Calculated properties

## Be<sub>4</sub>Se<sub>3</sub>O (P-43m, #215)
HSE06 results
theoretical smallest direct gap: 2.578 eV

## cadmium mercury zinc selenide (CdHgZn<sub>2</sub>Se<sub>4</sub>) (Cm, #8), under uniaxial strain of -2% in the [100] direction
HSE06 results
theoretical smallest direct gap: 1.277 eV
E<sub>strained</sub> − E<sub>unstrained</sub>: 1.917 meV per atom
tension-positive uniaxial stress: -1.161 GPa